Relaxed structures from a DFT study of WOCl4 adsorbed on Si-terminated tetragonal WSi2(112) precovered with 12.1 O per nm²

They can include metastable forms and reference structures, such as a clean host or a free molecule. Learned potentials proposed many of the starting structures, and made any amorphous part.

A slab (Cl4O16Si60W25, net moment 1 μB), relaxed in rev-vdW-DF2 with the first 48 atoms held:
105
Lattice="12.8777 0 0 -3.2607 9.6582 0 0 0 27.5" pbc="T T F"
Si 3.079 3.092 6
Si 9.518 3.092 6
Si -0.154 6.311 6
Si 6.285 6.311 6
Si 3.051 9.531 6
Si 9.49 9.531 6
Si 5.51 2.3 6.67
Si 11.949 2.3 6.67
Si 2.276 5.519 6.67
Si 8.715 5.519 6.67
Si -0.957 8.739 6.67
Si 5.482 8.739 6.67
W 1.479 1.485 7.322
W 7.918 1.485 7.322
W 4.685 4.705 7.322
W 11.124 4.705 7.322
W 1.451 7.924 7.322
W 7.89 7.924 7.322
Si 3.887 0.671 7.973
Si 10.326 0.671 7.973
Si 0.654 3.89 7.973
Si 7.093 3.89 7.973
Si 3.86 7.109 7.973
Si 10.299 7.109 7.973
Si 3.085 3.098 8.643
Si 9.524 3.098 8.643
Si -0.148 6.317 8.643
Si 6.29 6.317 8.643
Si 3.057 9.537 8.643
Si 9.496 9.537 8.643
W 5.493 2.283 9.294
W 11.932 2.283 9.294
W 2.26 5.503 9.294
W 8.699 5.503 9.294
W -0.973 8.722 9.294
W 5.465 8.722 9.294
Si 1.462 1.468 9.946
Si 7.901 1.468 9.946
Si 4.668 4.688 9.946
Si 11.107 4.688 9.946
Si 1.435 7.907 9.946
Si 7.874 7.907 9.946
Si 3.893 0.676 10.616
Si 10.332 0.676 10.616
Si 0.66 3.896 10.616
Si 7.099 3.896 10.616
Si 3.866 7.115 10.616
Si 10.304 7.115 10.616
W 9.498 3.096 11.184
W -0.156 6.321 11.178
W 6.284 6.32 11.234
W 3.067 9.518 11.174
W 3.106 3.114 11.267
W 9.512 9.545 11.275
Si 11.792 2.316 11.915
Si 5.525 2.264 12.029
Si 2.142 5.47 12.041
Si 8.699 5.577 12.065
Si 5.383 8.632 12.147
Si -0.955 8.778 12.075
Si 8.025 1.489 12.536
Si 4.927 4.606 12.493
Si 1.6 7.914 12.524
Si 11.214 4.748 12.553
Si 1.708 1.516 12.668
Si 8.06 8.002 12.676
W 0.571 3.809 13.116
W 4.069 0.598 13.2
W 10.266 0.632 13.222
W 7.235 3.842 13.156
W 3.806 6.893 13.236
W 10.456 7.093 13.188
Si -0.428 1.661 14.178
O 6.045 0.576 14.427
O -0.369 6.931 14.5
O 9.221 3.813 14.563
O 3.28 5.764 14.74
Si 7.018 5.662 14.797
O 6.051 6.987 14.883
Si 3.128 8.65 14.936
Si 6.572 2.158 14.954
Si 9.364 2.171 14.991
Si 2.084 4.596 15.016
Si 9.753 5.418 14.981
Si 0.309 8.459 15.004
Si -2.359 8.799 15.018
Si 3.837 2.191 15.114
Si -0.309 5.302 15.051
Si 6.042 8.697 15.055
O 0.171 0.574 15.326
O 2.859 3.316 15.75
O 8.337 5.902 15.775
O 1.75 8.271 15.826
O 4.532 8.82 15.797
O 7.945 1.938 15.856
O 5.252 2.464 15.924
O 11.116 5.154 15.896
O -1.005 8.866 15.976
O 0.981 5.238 16.107
O 7.023 8.896 16.486
Cl 10.662 2.258 16.875
W 10.449 0.02 18.098
Cl 12.542 0.473 18.797
Cl 8.757 0.967 19.228
Cl 7.061 7.744 19.288

A slab (Cl4O16Si60W25, net moment 1 μB), relaxed in rev-vdW-DF2 with the first 48 atoms held:
105
Lattice="12.8777 0 0 -3.2607 9.6582 0 0 0 27.5" pbc="T T F"
Si 3.079 3.092 6
Si 9.518 3.092 6
Si -0.154 6.311 6
Si 6.285 6.311 6
Si 3.051 9.531 6
Si 9.49 9.531 6
Si 5.51 2.3 6.67
Si 11.949 2.3 6.67
Si 2.276 5.519 6.67
Si 8.715 5.519 6.67
Si -0.957 8.739 6.67
Si 5.482 8.739 6.67
W 1.479 1.485 7.322
W 7.918 1.485 7.322
W 4.685 4.705 7.322
W 11.124 4.705 7.322
W 1.451 7.924 7.322
W 7.89 7.924 7.322
Si 3.887 0.671 7.973
Si 10.326 0.671 7.973
Si 0.654 3.89 7.973
Si 7.093 3.89 7.973
Si 3.86 7.109 7.973
Si 10.299 7.109 7.973
Si 3.085 3.098 8.643
Si 9.524 3.098 8.643
Si -0.148 6.317 8.643
Si 6.29 6.317 8.643
Si 3.057 9.537 8.643
Si 9.496 9.537 8.643
W 5.493 2.283 9.294
W 11.932 2.283 9.294
W 2.26 5.503 9.294
W 8.699 5.503 9.294
W -0.973 8.722 9.294
W 5.465 8.722 9.294
Si 1.462 1.468 9.946
Si 7.901 1.468 9.946
Si 4.668 4.688 9.946
Si 11.107 4.688 9.946
Si 1.435 7.907 9.946
Si 7.874 7.907 9.946
Si 3.893 0.676 10.616
Si 10.332 0.676 10.616
Si 0.66 3.896 10.616
Si 7.099 3.896 10.616
Si 3.866 7.115 10.616
Si 10.304 7.115 10.616
W 3.079 3.105 11.217
W 9.523 3.095 11.191
W -0.145 6.311 11.194
W 6.289 6.319 11.218
W 3.062 9.524 11.194
W 9.487 9.541 11.202
Si 5.507 2.353 12.004
Si 8.717 5.579 12.015
Si -0.985 8.802 12.024
Si 11.851 2.268 12.069
Si 2.186 5.465 12.055
Si 5.405 8.68 12.071
Si 8.024 1.507 12.538
Si 1.557 7.949 12.545
Si 1.596 1.536 12.593
Si 4.805 4.748 12.581
Si 11.232 4.747 12.562
Si 8.022 7.966 12.595
W 4.005 0.684 13.11
W 7.211 3.9 13.111
W 10.402 7.125 13.142
W 10.278 0.581 13.228
W 0.622 3.811 13.278
W 3.824 7.029 13.268
O 5.896 0.69 14.493
O 9.115 3.906 14.484
O -0.589 7.125 14.502
O 12.239 0.572 14.614
Si 3.695 2.523 14.691
Si 2.289 5.446 14.696
Si 6.885 5.729 14.692
Si 5.53 8.665 14.712
Si 6.497 2.275 14.917
O 2.531 3.73 14.866
Si 9.682 5.489 14.931
O 5.724 6.937 14.865
Si 0.006 8.719 14.904
Si 9.383 2.272 14.969
Si -0.329 5.502 15.023
Si 2.886 8.722 15.014
Si -2.905 8.862 14.969
Si -0.596 2.237 15.06
O 5.027 2.826 15.638
O -1.414 9.27 15.635
O 8.206 6.006 15.658
O 7.904 2.075 15.816
O 1.406 8.524 15.83
O 10.801 2.433 15.851
O 11.079 5.285 15.859
O 1.111 5.706 15.885
O 4.325 8.92 15.876
O 0.359 1.991 16.523
Cl 8.995 8.734 17.047
W 0.261 1.251 18.159
Cl 1.966 0.006 18.927
Cl 0.943 3.114 19.269
Cl 11.245 1.078 19.358

A slab (Cl4O16Si60W25), relaxed in rev-vdW-DF2 with the first 48 atoms held:
105
Lattice="12.8777 0 0 -3.2607 9.6582 0 0 0 27.5" pbc="T T F"
Si 3.079 3.092 6
Si 9.518 3.092 6
Si -0.154 6.311 6
Si 6.285 6.311 6
Si 3.051 9.531 6
Si 9.49 9.531 6
Si 5.51 2.3 6.67
Si 11.949 2.3 6.67
Si 2.276 5.519 6.67
Si 8.715 5.519 6.67
Si -0.957 8.739 6.67
Si 5.482 8.739 6.67
W 1.479 1.485 7.322
W 7.918 1.485 7.322
W 4.685 4.705 7.322
W 11.124 4.705 7.322
W 1.451 7.924 7.322
W 7.89 7.924 7.322
Si 3.887 0.671 7.973
Si 10.326 0.671 7.973
Si 0.654 3.89 7.973
Si 7.093 3.89 7.973
Si 3.86 7.109 7.973
Si 10.299 7.109 7.973
Si 3.085 3.098 8.643
Si 9.524 3.098 8.643
Si -0.148 6.317 8.643
Si 6.29 6.317 8.643
Si 3.057 9.537 8.643
Si 9.496 9.537 8.643
W 5.493 2.283 9.294
W 11.932 2.283 9.294
W 2.26 5.503 9.294
W 8.699 5.503 9.294
W -0.973 8.722 9.294
W 5.465 8.722 9.294
Si 1.462 1.468 9.946
Si 7.901 1.468 9.946
Si 4.668 4.688 9.946
Si 11.107 4.688 9.946
Si 1.435 7.907 9.946
Si 7.874 7.907 9.946
Si 3.893 0.676 10.616
Si 10.332 0.676 10.616
Si 0.66 3.896 10.616
Si 7.099 3.896 10.616
Si 3.866 7.115 10.616
Si 10.304 7.115 10.616
W 3.102 3.096 11.24
W 9.506 3.086 11.23
W -0.161 6.307 11.197
W 6.272 6.336 11.206
W 3.055 9.527 11.199
W 9.46 9.498 11.309
Si 8.77 5.455 11.938
Si 5.507 2.271 11.967
Si 2.193 5.551 11.995
Si -0.903 8.663 12.038
Si 5.348 8.703 12.121
Si 11.828 2.329 12.196
Si 1.542 1.521 12.545
Si 8.009 1.548 12.544
Si 4.751 4.74 12.501
Si -1.596 4.75 12.612
Si 1.551 8.01 12.601
Si 7.723 7.979 12.556
W 3.909 0.721 13.173
W 0.777 3.909 13.205
W 7.068 3.931 13.155
W 3.802 7.096 13.215
W 10.269 0.639 13.303
W 10.419 7.056 13.264
Si -3.173 9.535 13.784
Si 3.121 2.917 13.918
O 8.35 7.244 14.003
O 5.686 0.733 14.681
O 6.825 5.119 14.708
O -0.379 7.043 14.665
Si 6.573 2.155 14.753
O 9.459 3.823 14.807
Si 5.695 8.733 14.855
O 3.466 6.266 14.971
Si 2.994 8.762 14.973
O 2.843 0.083 15.09
Si 2.418 5.004 15.081
Si -0.079 5.383 15.112
Si 9.379 2.208 15.176
Si 10.049 5.327 15.21
Si 7.554 6.431 15.246
Cl 0.358 2.619 15.389
O 3.405 3.693 15.401
Si 11.433 0.827 15.527
Si 0.166 8.293 15.603
O 6.439 7.511 15.72
O 7.823 2.043 15.813
O 4.38 9.022 15.85
O -1.425 5.095 16.045
O 1.728 8.306 15.981
W 0.991 0.288 16.054
O 1.231 5.455 16.16
O 8.836 5.995 16.167
O 10.457 1.84 16.423
Cl 8.683 8.992 17.202
Cl -1.028 8.082 17.334
Cl 1.656 1.535 17.894

A slab (Cl4O16Si60W25, net moment 1 μB), relaxed in rev-vdW-DF2 with the first 48 atoms held:
105
Lattice="12.8777 0 0 -3.2607 9.6582 0 0 0 27.5" pbc="T T F"
Si 3.079 3.092 6
Si 9.518 3.092 6
Si -0.154 6.311 6
Si 6.285 6.311 6
Si 3.051 9.531 6
Si 9.49 9.531 6
Si 5.51 2.3 6.67
Si 11.949 2.3 6.67
Si 2.276 5.519 6.67
Si 8.715 5.519 6.67
Si -0.957 8.739 6.67
Si 5.482 8.739 6.67
W 1.479 1.485 7.322
W 7.918 1.485 7.322
W 4.685 4.705 7.322
W 11.124 4.705 7.322
W 1.451 7.924 7.322
W 7.89 7.924 7.322
Si 3.887 0.671 7.973
Si 10.326 0.671 7.973
Si 0.654 3.89 7.973
Si 7.093 3.89 7.973
Si 3.86 7.109 7.973
Si 10.299 7.109 7.973
Si 3.085 3.098 8.643
Si 9.524 3.098 8.643
Si -0.148 6.317 8.643
Si 6.29 6.317 8.643
Si 3.057 9.537 8.643
Si 9.496 9.537 8.643
W 5.493 2.283 9.294
W 11.932 2.283 9.294
W 2.26 5.503 9.294
W 8.699 5.503 9.294
W -0.973 8.722 9.294
W 5.465 8.722 9.294
Si 1.462 1.468 9.946
Si 7.901 1.468 9.946
Si 4.668 4.688 9.946
Si 11.107 4.688 9.946
Si 1.435 7.907 9.946
Si 7.874 7.907 9.946
Si 3.893 0.676 10.616
Si 10.332 0.676 10.616
Si 0.66 3.896 10.616
Si 7.099 3.896 10.616
Si 3.866 7.115 10.616
Si 10.304 7.115 10.616
W 3.088 3.093 11.237
W 9.507 3.109 11.191
W -0.138 6.29 11.196
W 6.285 6.327 11.224
W 3.057 9.527 11.181
W 9.496 9.543 11.243
Si 11.803 2.313 11.922
Si 5.487 2.304 12.014
Si -0.963 8.738 12.031
Si 2.209 5.452 12.094
Si 8.688 5.594 12.054
Si 5.402 8.68 12.097
Si 7.971 1.54 12.522
Si 4.835 4.691 12.515
Si 1.615 7.908 12.532
Si 1.623 1.467 12.553
Si 11.239 4.726 12.568
Si 8.038 8.052 12.677
W 4.001 0.592 13.144
W 7.171 3.893 13.128
W 10.2 0.706 13.243
W 0.656 3.755 13.241
W 3.871 7.008 13.208
W 10.445 7.092 13.186
Si 12.265 1.682 14.281
O 5.865 0.669 14.492
O -0.466 6.909 14.489
O 9.078 3.862 14.574
Si 6.905 5.747 14.71
Si 3.573 2.324 14.763
O 5.898 7.062 14.785
Si 6.333 2.291 14.9
O 3.326 5.988 14.943
Si 3.06 8.73 14.919
Si 9.131 2.216 14.992
O 2.336 3.414 15.012
Si 2.01 5.076 14.995
Si 9.642 5.46 14.963
Si 0.244 8.457 14.967
Si -2.403 8.831 14.996
Si 5.958 8.773 15.036
Si -0.431 5.299 15.095
O 0.192 0.636 15.324
O 4.886 2.756 15.672
O 8.211 6.001 15.707
O 1.68 8.285 15.794
O 4.458 8.938 15.797
O 7.68 2.074 15.853
O 10.991 5.152 15.914
O -1.052 8.861 15.957
O 0.877 5.393 16.162
O 6.942 8.871 16.48
Cl 10.419 2.237 16.918
W 6.991 9.641 18.106
Cl 12.303 0.512 18.877
Cl 8.483 0.847 19.19
Cl 6.905 7.69 19.275

A slab (Cl4O16Si60W25), relaxed in rev-vdW-DF2 with the first 48 atoms held:
105
Lattice="12.8777 0 0 -3.2607 9.6582 0 0 0 27.5" pbc="T T F"
Si 3.079 3.092 6
Si 9.518 3.092 6
Si -0.154 6.311 6
Si 6.285 6.311 6
Si 3.051 9.531 6
Si 9.49 9.531 6
Si 5.51 2.3 6.67
Si 11.949 2.3 6.67
Si 2.276 5.519 6.67
Si 8.715 5.519 6.67
Si -0.957 8.739 6.67
Si 5.482 8.739 6.67
W 1.479 1.485 7.322
W 7.918 1.485 7.322
W 4.685 4.705 7.322
W 11.124 4.705 7.322
W 1.451 7.924 7.322
W 7.89 7.924 7.322
Si 3.887 0.671 7.973
Si 10.326 0.671 7.973
Si 0.654 3.89 7.973
Si 7.093 3.89 7.973
Si 3.86 7.109 7.973
Si 10.299 7.109 7.973
Si 3.085 3.098 8.643
Si 9.524 3.098 8.643
Si -0.148 6.317 8.643
Si 6.29 6.317 8.643
Si 3.057 9.537 8.643
Si 9.496 9.537 8.643
W 5.493 2.283 9.294
W 11.932 2.283 9.294
W 2.26 5.503 9.294
W 8.699 5.503 9.294
W -0.973 8.722 9.294
W 5.465 8.722 9.294
Si 1.462 1.468 9.946
Si 7.901 1.468 9.946
Si 4.668 4.688 9.946
Si 11.107 4.688 9.946
Si 1.435 7.907 9.946
Si 7.874 7.907 9.946
Si 3.893 0.676 10.616
Si 10.332 0.676 10.616
Si 0.66 3.896 10.616
Si 7.099 3.896 10.616
Si 3.866 7.115 10.616
Si 10.304 7.115 10.616
W 9.503 3.082 11.228
W -0.16 6.309 11.199
W 6.269 6.333 11.218
W 3.059 9.528 11.199
W 3.091 3.102 11.279
W 9.464 9.5 11.302
Si 5.551 2.237 11.886
Si 8.766 5.446 11.951
Si 2.185 5.517 12.037
Si -0.907 8.675 12.036
Si 5.365 8.717 12.095
Si 11.833 2.311 12.16
Si 4.692 4.813 12.485
Si 8.016 1.544 12.55
Si 1.571 1.557 12.573
Si 11.267 4.755 12.617
Si 1.541 8.02 12.59
Si 7.729 7.979 12.562
W 3.969 0.735 13.179
W 0.68 3.919 13.198
W 7.053 3.934 13.161
W 3.809 7.142 13.191
W 10.27 0.644 13.302
W 10.421 7.07 13.269
Si -3.176 9.578 13.769
Si 4.167 3.079 14.029
O 8.36 7.25 14.012
O 5.741 0.655 14.647
Si 6.579 2.103 14.73
O 6.83 5.122 14.701
O -0.405 7.074 14.665
O 9.451 3.847 14.796
Si 5.662 8.71 14.838
Si 2.417 5.061 14.993
O 3.45 6.357 14.983
Si 3.028 8.7 15.009
O 2.872 0.149 15.078
Si -0.1 5.402 15.11
Si 9.388 2.232 15.16
Si 10.047 5.343 15.22
Si 7.554 6.438 15.249
Cl 0.73 2.669 15.341
O 3.461 3.811 15.353
Si 11.413 0.806 15.531
Si 0.16 8.333 15.582
O 6.429 7.503 15.711
O 7.824 2.062 15.798
O 4.391 9.013 15.897
W 1.003 0.355 16.014
O 1.717 8.305 15.98
O -1.432 5.117 16.065
O 1.243 5.483 16.109
O 8.827 5.997 16.177
O 10.497 1.905 16.391
Cl 8.662 8.991 17.128
Cl -1.02 8.162 17.324
Cl 1.354 1.53 18.003

A slab (Cl4O16Si60W25), relaxed in rev-vdW-DF2 with the first 48 atoms held:
105
Lattice="12.8777 0 0 -3.2607 9.6582 0 0 0 27.5" pbc="T T F"
Si 3.079 3.092 6
Si 9.518 3.092 6
Si -0.154 6.311 6
Si 6.285 6.311 6
Si 3.051 9.531 6
Si 9.49 9.531 6
Si 5.51 2.3 6.67
Si 11.949 2.3 6.67
Si 2.276 5.519 6.67
Si 8.715 5.519 6.67
Si -0.957 8.739 6.67
Si 5.482 8.739 6.67
W 1.479 1.485 7.322
W 7.918 1.485 7.322
W 4.685 4.705 7.322
W 11.124 4.705 7.322
W 1.451 7.924 7.322
W 7.89 7.924 7.322
Si 3.887 0.671 7.973
Si 10.326 0.671 7.973
Si 0.654 3.89 7.973
Si 7.093 3.89 7.973
Si 3.86 7.109 7.973
Si 10.299 7.109 7.973
Si 3.085 3.098 8.643
Si 9.524 3.098 8.643
Si -0.148 6.317 8.643
Si 6.29 6.317 8.643
Si 3.057 9.537 8.643
Si 9.496 9.537 8.643
W 5.493 2.283 9.294
W 11.932 2.283 9.294
W 2.26 5.503 9.294
W 8.699 5.503 9.294
W -0.973 8.722 9.294
W 5.465 8.722 9.294
Si 1.462 1.468 9.946
Si 7.901 1.468 9.946
Si 4.668 4.688 9.946
Si 11.107 4.688 9.946
Si 1.435 7.907 9.946
Si 7.874 7.907 9.946
Si 3.893 0.676 10.616
Si 10.332 0.676 10.616
Si 0.66 3.896 10.616
Si 7.099 3.896 10.616
Si 3.866 7.115 10.616
Si 10.304 7.115 10.616
W 3.077 3.103 11.221
W 9.527 3.086 11.197
W -0.145 6.305 11.197
W 6.282 6.322 11.221
W 3.061 9.524 11.197
W 9.488 9.541 11.221
Si 5.502 2.348 12.006
Si 8.709 5.567 12.007
Si -0.965 8.786 12.006
Si 11.857 2.244 12.053
Si 2.185 5.464 12.053
Si 5.391 8.682 12.054
Si 8.02 1.512 12.548
Si 1.553 7.95 12.549
Si 1.59 1.529 12.58
Si 4.795 4.749 12.581
Si 11.225 4.731 12.551
Si 8.003 7.967 12.581
W 3.993 0.681 13.118
W 7.198 3.902 13.117
W 10.407 7.119 13.119
W 10.286 0.595 13.274
W 0.615 3.815 13.274
W 3.818 7.036 13.276
O 5.867 0.691 14.502
O 9.073 3.917 14.507
O -0.593 7.132 14.504
Si 11.959 2.229 14.689
Si 3.667 2.526 14.685
Si 2.279 5.449 14.695
Si 6.87 5.748 14.686
Si 5.483 8.67 14.7
Si -2.798 8.962 14.689
O 12.175 0.507 14.86
Si 6.458 2.281 14.916
O 2.499 3.727 14.86
Si 9.667 5.504 14.934
O 5.699 6.947 14.86
Si -0.005 8.723 14.924
Si 9.337 2.29 15.019
Si -0.339 5.506 15.028
Si 2.864 8.725 15.029
O 4.994 2.836 15.634
O 8.197 6.072 15.627
O -1.471 9.274 15.638
O 7.856 2.068 15.825
O 1.387 8.523 15.85
O 10.781 2.5 15.869
O 11.065 5.305 15.851
O 1.102 5.713 15.883
O 4.302 8.931 15.886
O 8.928 3.962 17.866
Cl 9.432 0.906 18.64
Cl 6.574 2.194 19
W 8.716 3.009 19.244
Cl 10.723 3.227 20.344
Cl 7.846 4.451 20.806

A slab (Cl4O16Si60W25), relaxed in rev-vdW-DF2 with the first 48 atoms held:
105
Lattice="12.8777 0 0 -3.2607 9.6582 0 0 0 27.5" pbc="T T F"
Si 3.079 3.092 6
Si 9.518 3.092 6
Si -0.154 6.311 6
Si 6.285 6.311 6
Si 3.051 9.531 6
Si 9.49 9.531 6
Si 5.51 2.3 6.67
Si 11.949 2.3 6.67
Si 2.276 5.519 6.67
Si 8.715 5.519 6.67
Si -0.957 8.739 6.67
Si 5.482 8.739 6.67
W 1.479 1.485 7.322
W 7.918 1.485 7.322
W 4.685 4.705 7.322
W 11.124 4.705 7.322
W 1.451 7.924 7.322
W 7.89 7.924 7.322
Si 3.887 0.671 7.973
Si 10.326 0.671 7.973
Si 0.654 3.89 7.973
Si 7.093 3.89 7.973
Si 3.86 7.109 7.973
Si 10.299 7.109 7.973
Si 3.085 3.098 8.643
Si 9.524 3.098 8.643
Si -0.148 6.317 8.643
Si 6.29 6.317 8.643
Si 3.057 9.537 8.643
Si 9.496 9.537 8.643
W 5.493 2.283 9.294
W 11.932 2.283 9.294
W 2.26 5.503 9.294
W 8.699 5.503 9.294
W -0.973 8.722 9.294
W 5.465 8.722 9.294
Si 1.462 1.468 9.946
Si 7.901 1.468 9.946
Si 4.668 4.688 9.946
Si 11.107 4.688 9.946
Si 1.435 7.907 9.946
Si 7.874 7.907 9.946
Si 3.893 0.676 10.616
Si 10.332 0.676 10.616
Si 0.66 3.896 10.616
Si 7.099 3.896 10.616
Si 3.866 7.115 10.616
Si 10.304 7.115 10.616
W 3.063 3.109 11.186
W -0.123 6.313 11.241
W 6.296 6.299 11.184
W 9.482 9.549 11.229
W 9.513 3.084 11.297
W 3.039 9.52 11.375
Si 5.371 2.331 11.992
Si 11.882 2.267 11.99
Si 5.522 8.64 12.014
Si 2.277 5.419 12.087
Si 8.672 5.499 12.099
Si -1.039 8.757 12.116
Si 1.515 1.605 12.505
Si 4.754 4.742 12.488
Si 11.192 4.759 12.549
Si 1.564 7.759 12.522
Si 7.958 7.951 12.5
Si 7.958 1.45 12.563
W 7.072 3.823 13.116
W 0.607 3.841 13.23
W 3.994 7.003 13.187
W 10.293 7.086 13.174
W 10.336 0.67 13.321
W 3.766 0.837 13.292
Si 2.878 9.454 13.904
Si 9.22 2.906 14.08
O 1.345 8.603 14.063
Si 9.068 8.768 14.525
Si 7.005 5.68 14.642
O 5.926 6.968 14.603
Si 5.746 2.721 14.731
Si 1.87 5.576 14.715
O -0.223 3.119 14.808
O 4.072 8.723 14.791
Si 5.773 8.688 14.83
O 5.548 1.045 14.871
Si 11.907 1.687 14.954
O 2.111 3.952 15.02
O 3.25 6.336 14.967
O 0.421 0.496 15.061
Si 3.134 2.628 15.144
O 9.932 3.935 15.173
Si 9.76 5.609 15.217
Si 2.19 0.317 15.262
O 0.504 6.206 15.322
Si -1.009 7.017 15.251
O 4.563 3.258 15.742
O 8.169 5.88 15.77
O -0.839 8.524 15.983
O 8.325 8.585 16.114
O 2.434 1.622 16.269
O -1.976 6.124 16.3
W 6.927 9.431 16.949
Cl 8.434 1.287 16.983
Cl 11.633 1.833 17.105
Cl 5.552 7.594 17.499
Cl 7.435 9.251 19.182

A slab (O15Si60W24), relaxed in rev-vdW-DF2 with the first 48 atoms held:
99
Lattice="12.8777 0 0 -3.2607 9.6582 0 0 0 27.5" pbc="T T F"
Si 3.079 3.092 6
Si 9.518 3.092 6
Si -0.154 6.311 6
Si 6.285 6.311 6
Si 3.051 9.531 6
Si 9.49 9.531 6
Si 5.51 2.3 6.67
Si 11.949 2.3 6.67
Si 2.276 5.519 6.67
Si 8.715 5.519 6.67
Si -0.957 8.739 6.67
Si 5.482 8.739 6.67
W 1.479 1.485 7.322
W 7.918 1.485 7.322
W 4.685 4.705 7.322
W 11.124 4.705 7.322
W 1.451 7.924 7.322
W 7.89 7.924 7.322
Si 3.887 0.671 7.973
Si 10.326 0.671 7.973
Si 0.654 3.89 7.973
Si 7.093 3.89 7.973
Si 3.86 7.109 7.973
Si 10.299 7.109 7.973
Si 3.085 3.098 8.643
Si 9.524 3.098 8.643
Si -0.148 6.317 8.643
Si 6.29 6.317 8.643
Si 3.057 9.537 8.643
Si 9.496 9.537 8.643
W 5.493 2.283 9.294
W 11.932 2.283 9.294
W 2.26 5.503 9.294
W 8.699 5.503 9.294
W -0.973 8.722 9.294
W 5.465 8.722 9.294
Si 1.462 1.468 9.946
Si 7.901 1.468 9.946
Si 4.668 4.688 9.946
Si 11.107 4.688 9.946
Si 1.435 7.907 9.946
Si 7.874 7.907 9.946
Si 3.893 0.676 10.616
Si 10.332 0.676 10.616
Si 0.66 3.896 10.616
Si 7.099 3.896 10.616
Si 3.866 7.115 10.616
Si 10.304 7.115 10.616
W 3.077 3.102 11.222
W 9.527 3.085 11.197
W -0.145 6.304 11.197
W 6.282 6.322 11.222
W 3.061 9.524 11.197
W 9.488 9.541 11.222
Si 5.502 2.348 12.006
Si 8.708 5.567 12.005
Si -0.964 8.786 12.005
Si 11.857 2.243 12.052
Si 2.185 5.462 12.052
Si 5.391 8.682 12.052
Si 8.02 1.511 12.549
Si 11.225 4.731 12.549
Si 1.553 7.95 12.549
Si 1.59 1.529 12.581
Si 4.795 4.748 12.581
Si 8.001 7.968 12.581
W 3.994 0.682 13.119
W 7.2 3.901 13.118
W 10.405 7.12 13.118
W 10.285 0.596 13.276
W 0.613 3.816 13.276
W 3.818 7.035 13.277
O 5.871 0.693 14.506
O 9.077 3.913 14.506
O -0.595 7.133 14.506
Si 11.949 2.229 14.693
Si 3.67 2.528 14.684
Si 2.277 5.449 14.693
Si 6.875 5.747 14.683
Si 5.483 8.668 14.693
Si -2.797 8.967 14.683
O 12.171 0.507 14.862
Si 6.462 2.284 14.922
O 2.5 3.727 14.863
Si 9.668 5.504 14.922
O 5.706 6.946 14.862
Si -0.004 8.724 14.922
Si 9.332 2.287 15.027
Si -0.34 5.507 15.027
Si 2.866 8.725 15.027
O 4.995 2.836 15.638
O 8.2 6.056 15.637
O -1.472 9.276 15.637
O 7.855 2.084 15.849
O 11.061 5.304 15.849
O 1.389 8.523 15.849
O 10.773 2.493 15.884
O 1.1 5.712 15.883
O 4.306 8.932 15.883
